[B3PW91] wolframite-type ScTaO₄: calculated largest eigenvalue gap in the neighborhood of the Fermi level = 6.041 eV, calculated gap between the highest occupied and lowest unoccupied levels = 6.041 eV
[vdW-DF2] In2CuMnS4 (space group I-42m), Tl substituting for In, 1 in 8 (remark: doubtful: the cells may differ in a second way, such as a distortion that only some of them made, so their differences needn't come from the stated change): near-Fermi-level density of states (DOS, window half-width ≈ 0.4 eV) = 0.267 states/eV per atom, degree of spin polarisation around E_F = -47.34 %, cell spin magnetic moment = 18.79 Bohr magnetons
[HSE12s+SOC] TaCuGe (space group Pnma), (001) surface, 14.7 Å film: near-Fermi-level density of states (DOS, window half-width ≈ 0.2 eV) = 0.311 states/eV per atom
[DFT (r2SCAN)] LaIr₄Zn₈ (space group #12), indium on the zinc site (next to 4 Ir and 6 Zn), 1 out of 16: lattice parameter a = 10.30 Å, b lattice parameter = 8.714 Å, unit-cell parameter c = 5.606 Å, average of the 10 shortest interatomic distances from the doping site = 2.808 Å, relative variation of the volume per atom = 2.055 %
[DFT-PBEsol] Sc₄SbTeSe₂ (space group #10): mean atomic volume = 21.9 Å³/atom
[DFT-PBEsol] ScPdGa₄ (space group #11): near-Fermi-level density of states (DOS, window half-width ≈ 0.4 eV) = 0.302 states/eV per atom
[PET-MAD-S 1.6 (machine-learned potential)] La₂STe₂ (space group #36): ΔH_f = -2.12 eV per atom
[DFT-PBEsol] ScNi2Pt2Au (space group Imm2): near-Fermi-level density of states (DOS, window half-width ≈ 0.4 eV) = 0.854 states/eV per atom, G_VRH = 84.55 GPa, polycrystalline Young's modulus (Hill) = 222.3 GPa, largest normal-mode wavenumber at the simulation cell's Brillouin-zone center = 339.4 1/cm, Poisson's ratio from the Hill-averaged bulk and shear moduli = 0.315, speed of sound (longitudinal, polycrystalline) = 4.707 km s⁻¹
[hybrid DFT (HSE06)] Sr2ScTiO6 (space group Fm-3m): calculated band gap E_g = 0.00 eV
[DFT (r2SCAN)] LaBi₂Sb₂(001) surface (space group #63), 9.5 Å thick (remark: doubtful: it includes the strain energy of another functional's geometry): surface formation energy = 0.25 J m-2
[hybrid DFT (HSE06)] NbPd₂Al (space group #123), neutral niobium-on-aluminum antisite, 32-atom simulation cell, with respect to the elemental phases (remark: doubtful: it includes the strain energy of another functional's geometry): E_f = 2.86 eV
[hybrid DFT (HSE06)] RhSn₄(101) surface (space group #125), 8.5 Å thick (remark: doubtful: it includes the strain energy of another functional's geometry): surface formation energy = 0.69 J m-2